First-principles data

Crystal; Symmetry; Method; Result; expt.
LiAu; F-43m; r²SCAN with independent particles and G0W0's gap; "reciprocal dispersive power 8.3; difference in optical absorption threshold between polarizations 0.00 eV; independent-particle electronic dielectric constant 5.87; theoretical maximum solar cell efficiency for a film 500 nm thick 1.2 %; linear absorption coefficient at a wavelength of 589 nm 0.00 per μm"; -
NaCl-type magnesium selenide; -; r²SCAN with independent particles and G0W0's gap; "reciprocal dispersive power 22.6; difference in optical absorption threshold between polarizations 0.00 eV; independent-particle electronic dielectric constant 5.42; theoretical maximum solar cell efficiency for a film 500 nm thick 0.0 %; linear absorption coefficient at a wavelength of 589 nm 0.00 per μm"; electronic permittivity 5.95 (rock-salt)
Cs3Ti2O2Br7; Cmcm, no. 63; r²SCAN with independent particles and HSE06's gap; "reciprocal dispersive power 15.2; difference in optical absorption threshold between polarizations 0.06 eV; independent-particle electronic dielectric constant 3.38; theoretical maximum solar cell efficiency for a film 500 nm thick 1.7 %; linear absorption coefficient at a wavelength of 589 nm 0.00 per μm"; -
francium hydride (FrH); P63/mmc, no. 194; r²SCAN with independent particles and HSE06's gap; "reciprocal dispersive power 12.2; difference in optical absorption threshold between polarizations 0.00 eV; independent-particle electronic dielectric constant 2.75; theoretical maximum solar cell efficiency for a film 500 nm thick 0.4 %; linear absorption coefficient at a wavelength of 589 nm 0.00 per μm"; -
Hg2TaNbO6; P1; r²SCAN with independent particles and HSE06's gap; "reciprocal dispersive power 18.2; difference in optical absorption threshold between polarizations 0.46 eV; independent-particle electronic dielectric constant 4.35; theoretical maximum solar cell efficiency for a film 500 nm thick 0.0 %; linear absorption coefficient at a wavelength of 589 nm 0.00 per μm"; -
Pb6Lu2O9; Cccm, no. 66; r²SCAN with independent particles and HSE06's gap; "reciprocal dispersive power 11.9; difference in optical absorption threshold between polarizations 0.58 eV; independent-particle electronic dielectric constant 5.29; theoretical maximum solar cell efficiency for a film 500 nm thick 5.2 %; linear absorption coefficient at a wavelength of 589 nm 0.00 per μm"; -
Hg2WO4; C2/c; r²SCAN with independent particles and HSE06's gap; "reciprocal dispersive power 11.5; difference in optical absorption threshold between polarizations 0.34 eV; independent-particle electronic dielectric constant 5.42; theoretical maximum solar cell efficiency for a film 500 nm thick 2.9 %; linear absorption coefficient at a wavelength of 589 nm 0.00 per μm"; -
AgScP2S6; P-31c; r²SCAN+rVV10 with independent particles and HSE06's gap; reciprocal dispersive power 10.9; -
LaMgZnNbN4; P1, no. 1; r²SCAN with independent particles and HSE06's gap; "reciprocal dispersive power 15.5; difference in optical absorption threshold between polarizations 0.10 eV; independent-particle electronic dielectric constant 6.28; theoretical maximum solar cell efficiency for a film 500 nm thick 1.0 %; linear absorption coefficient at a wavelength of 589 nm 0.00 per μm"; -
MgHgO2; R-3m; r²SCAN with independent particles and HSE06's gap; "reciprocal dispersive power 17.3; difference in optical absorption threshold between polarizations 0.16 eV; independent-particle electronic dielectric constant 4.94; theoretical maximum solar cell efficiency for a film 500 nm thick 0.2 %; linear absorption coefficient at a wavelength of 589 nm 0.00 per μm"; -
Ba2Pb2ZrO6; R-3, no. 148; r²SCAN with independent particles and HSE06's gap; "reciprocal dispersive power 17.3; difference in optical absorption threshold between polarizations 0.09 eV; independent-particle electronic dielectric constant 4.06; theoretical maximum solar cell efficiency for a film 500 nm thick 0.9 %; linear absorption coefficient at a wavelength of 589 nm 0.00 per μm"; -